Calculated properties

* Co4Pt5Ni in P4/mmm, (110) surface, 7.5 Å film: DFT (PBEsol) E_surf 2.6 J/m2
* K2MnCl4Br2(1 0 1) surface in #139, 11.3 Å thick layer: vdW-DF-C09 (remark: doubtful: it includes the strain energy of another functional's geometry) E_surf 0.2 J/m2
* AgGaO2 in Pna21, (010) surface, 3.5 Å film: hybrid DFT (HSE06) E_surf 1.0 J/m2
* Au3Ag8(1 0 0) surface in #12, 4.4 Å thick layer: r²SCAN+SOC (remark: doubtful: it includes the strain energy of another functional's geometry) E_surf 1.1 J/m2
* LaTi2Ga4(1 0 0) surface in #139, 10.3 Å thick layer: PET-MAD-S 1.6 (machine-learned potential) E_surf 1.4 J/m2
* sodium aurate(1 0 0) surface in #63, 3.6 Å thick layer: HISS (remark: doubtful: it includes the strain energy of another functional's geometry) E_surf 0.2 J/m2
* In2Al2AsSb3(11-20) surface in #156, 4.4 Å thick layer: MACE-MPA-0 (machine-learned potential) E_surf 0.4 J/m2
* AlSiCN(11-20) surface in #156, 9.3 Å thick layer: DFT (PBEsol) E_surf 2.6 J/m2
* Sr4Ca3Zn2 in C2/m, (010) surface, 6.3 Å film: WC (remark: doubtful: it includes the strain energy of another functional's geometry) E_surf 0.7 J/m2
* Mg3Y3RhPd2 in P-62m, (10-10) surface, 19.0 Å film: SevenNet-l3i5 (machine-learned potential) E_surf 0.8 J/m2
* Au8CuIn2 in Immm, (001) surface, 17.7 Å film: hybrid DFT (HSE06) (remark: doubtful: it includes the strain energy of another functional's geometry) E_surf 0.8 J/m2
* Ti2TaZn6(10-10) surface in #191, 12.6 Å thick layer: HSEsol (remark: doubtful: it includes the strain energy of another functional's geometry) E_surf 1.9 J/m2